Computed values

At the r2SCAN+D3(BJ) level, a 2D sheet of tin tetrafluoride (SnF$_{4}$) (I4/mmm) (4 layers) shows a calculated smallest valence-to-conduction band gap at the same k-point of 4.467 eV.
According to PBE, the neutral hydrogen interstitial (H$_\text{i}$) in hafnium zirconium titanium oxide (Hf$_{2}$ZrTiO$_{8}$) (I-4) (24-atom cell, from the pure elements) (remark: doubtful) has a defect formation energy of 2.12 eV.